Simulation summary

DFT-PBE predicts that monoclinic ordered Hf0.5Zr0.5N (C2/m, #12) has a density of states within about 0.4 eV of the Fermi level of 0.319 states/eV per atom.

MACE-MPA-0+D3(BJ) (machine-learned potential) gives YOBiS2 (P4/nmm) an elastic constant C44 of 17.69 GPa, a Poisson's ratio (Hill average) of 0.311, a longitudinal speed of sound in a polycrystal of 4.487 km/s, a transverse speed of sound in a polycrystal of 2.348 km/s and an elastic Debye temperature of 283.1 K.

DFT-PBE predicts that cubic FeAl2O4 (ferrous aluminate) (Fd-3m, #227) (under uniaxial strain of +1% in the [110] direction) has a net magnetic moment of 0.00 μB/atom.

DFT-PBE gives orthorhombic ordered Hf0.5Ti0.5Mo0.5W0.5O4 (Pmmm, #47) (+1% isotropic strain within the (100) plane) a longest distance from Mo to its first shell of neighbours of 2.087 Å and a strain normal to the (100) plane of -0.951 %.

DFT-HSE06 gives a free-standing 2D crystal of PtAsF (in-plane uniaxial ε = +3%, ⊥ shortest lattice translation) (remark: doubtful) an electron affinity of 4.08 eV.

DFT-PBEsol gives trigonal ordered In0.125Al0.875N (P3m1, #156) (-2% isotropic strain within the (10-10) plane) a volume of 10.8 Å³/atom.

DFT-PBEsol predicts that monoclinic ordered Hf0.25Zr0.5Ti0.25O2 (Cm, #8) (-0.75% isotropic strain within the (010) plane) has an energy relative to the unstrained cell of 1.729 meV/atom and a mean in-plane stress, positive in tension of -2.566 GPa.

HSE06@PBE gives tetragonal Ta3SbO10 (P4mm, #99) (at p = 9 GPa) a calculated smallest direct gap of 3.608 eV.

PW91 gives a sheet of NbReS4 an electron affinity of 4.54 eV.

PET-OMat-S (machine-learned potential) gives orthorhombic Ni2CuSn (Amm2, #38) a formation energy of -0.12 eV/atom.

PBE+D3 gives luzonite-type In0.75Ga0.25As (P-43m, #215) (-1.5% isotropic strain within the (001) plane) an energy relative to the unstrained cell of 2.930 meV/atom and a mean in-plane stress, positive in tension of -1.170 GPa.

DFT-PBEsol gives hexagonal Ti4HgPbC2 (P-6m2, #187) (-1% isotropic strain within the (11-20) plane) a volume of 14.6 Å³/atom.